First-principles data

dissociation of adsorbed RuF₃ into adsorbed RuF₂ and F on Ru(0001); rev-vdW-DF2 (remark: this method missed its lab check); activation energy from the adsorbed reactant: 0.43 eV
indium zinc oxide (amorphous, 1 In per 2 Zn), O atom (bonded to 2 In and 1 Zn; 3.98 Å from the defect) at an O vacancy (charge 0; the missing O was bonded to 1 In and 3 Zn; nearest metals In at 1.9 Å, Zn at 2.0 Å, Zn at 2.5 Å, Zn at 2.6 Å and Zn at 3.3 Å); HSE06 on r2SCAN geometries (remark: such values missed their lab check; a learned potential made the glass; the structure isn't a minimum in HSE06; includes a lasting rearrangement of the glass); nuclear quadrupole coupling constant C_Q of ¹⁷O: 5.50 MHz
aqueous conversion of [TiO(C4H6O6)(H2O)4]²⁺ (distorted octahedral, singlet, ligand bound by 1 carboxyl O, protonated at alcohol O ×2 and carboxyl O ×2) to [TiO(C4H6O6)(H2O)3]²⁺ (octahedral, singlet, ligand bound by 1 alcohol OH and 1 carboxyl O, protonated at alcohol O, carboxyl O ×2 and coordinated alcohol O), balanced by liquid water; ligand, in any protonation state: L-tartrate; PBE0-D3(BJ)/SMD//B3LYP-D4 with no outer waters (remark: not checked against measurements); standard Gibbs free energy change at 25 °C: -5.2 kJ/mol
HCl on low-cristobalite SiO2(101) with OSiMe3 and OH densities of 2.4 and 2.4 per nm², respectively, undissociated, 0.61 molecules/nm²; HSE06-D3//r2SCAN+rVV10 (remark: not checked against measurements; distant slab atoms move, so it may depend on the cell's size; one of several forms of this termination); adsorption energy E_ads (negative = exothermic): -0.49 eV
Mn solute at the Σ13(510)[001] symmetric tilt grain boundary of fcc Cu, sitting substitutionally on Cu positions, solute excess counted as 1.02 solute atoms per nm²; LDA + Landauer transport (remark: the same calculation in r2SCAN missed its lab check on pure metals' clean boundaries; the functionals differ widely on the added resistance; what a magnetic solute adds depends strongly on the functional; may not be converged); RA_↑: 0.231 fΩ m²; RA_↓: 0.345 fΩ m²
gas-phase dissociation GaMe(SMe) → Ga(SMe) + CH3; CCSD(T)//ωB97X-D3(BJ) (remark: not checked against measurements); bond dissociation energy (BDE) at 0 K: 1.16 eV
amorphous 4:2:3 indium-gallium-zinc oxide, O atom (bonded to 1 In, 1 Ga and 1 Zn; to 1 In and 2 Ga without the defect; 1.88 Å from the defect) at an O vacancy (charge +2; the missing O was bonded to 2 In, 1 Ga and 1 Zn; nearest metals Ga at 2.0 Å, In at 2.1 Å, In at 2.5 Å, Zn at 2.6 Å and Zn at 3.2 Å); HSE06 on r2SCAN geometries (remark: such values missed their lab check; a learned potential made the glass; the sign means little, as η is near 1); nuclear quadrupole coupling constant C_Q of ¹⁷O: 4.23 MHz
an isolated pair of neutral He atoms, lowest electronic state found, relative to the separate atoms; scalar-relativistic MP2 (remark: the same calculation in r2SCAN missed its lab check on noble gases' repulsion below 80 eV; less sure, as one determinant describes the pair poorly); potential energy of interaction with the atoms 0.4 Å apart: 41.43 eV
N occupying the oxygen site in underdense a-InGaZnO4 (ρ = 5.24 g cm⁻³), on a host O site, original nearest neighbours Zn (2.02 Å), Zn (2.04 Å), In (2.22 Å) and In (2.23 Å); HISS (remark: a learned potential made the glass; not checked against measurements, and a related check on crystals missed; one site in one model); O vacancy filling energy relative to ½N2 (q = 0 empty, q = -1 filled, E_F at the CBM, negative if exothermic): -0.82 eV; O vacancy filling energy relative to ½N2 (q = +2 empty, q = -1 filled, E_F at the CBM, negative if exothermic): -1.64 eV
wurtzite BeO, stress-free, single domain; r2SCAN+rVV10 (remark: not checked against measurements); e33: 0.28 C/m²; e31: -0.18 C/m²; e15: -0.06 C/m²; e31,eff of a substrate-clamped thin film: -0.23 C/m²
aluminum at the Σ5 (310)[001] symmetric tilt grain boundary in bcc molybdenum, 1 solute atom per 0.78 nm²; DFT (r2SCAN) (remark: this method missed its lab check); solute segregation energy to the lowest-energy site from a substitutional site in bulk Mo (negative if bound): -0.14 eV
N-adatom 2×2 surface of AlN(0001), covered with H, reaction GaCH3(g) → GaCH3* (adsorption of a growth species), lateral cell area of 1.00 nm²; ωB97M-V//r2SCAN+rVV10 (remark: not checked against measurements; includes a rearrangement of the surface; other bonds change too); E_ads (negative for exothermic adsorption): -1.83 eV